DFT-PBEsol gives RuSi (Pnma) a ρ_calc of 8.08 g/cm³, an E_hull (compound itself excluded from the hull) of 105 meV per atom and a DOS(E_F) of 0.66 per eV per atom. When RuSi (cubic) is measured, the density is 8.246 g/cm³.

r2SCAN+rVV10 gives La8Pb5Sb (I-4) a V/N of 34 Å³ per atom.